First-principles data

Calculations on the (100) surface of Sr2Ir2Sn (C2/c) (9.9 Å film) with HSE06 (remark: doubtful: it includes the strain energy of another functional's geometry) yield a surface energy γ of 1.31 J/m2.